Calculated properties

Q: What does GGA-PBEsol give for LiAlC (F-43m)?
A: The elastic constant C44 is 118.4 GPa, the Poisson's ratio (Hill average) is 0.115, the longitudinal speed of sound in a polycrystal is 11.06 km/s, the transverse speed of sound in a polycrystal is 7.297 km/s and the elastic Debye temperature is 1113 K.